DFT results

According to r²SCAN, Ge4 V1 W1 (space group C2/m) has an average distance from the W site to its 10 nearest neighbors of 2.710 angstrom.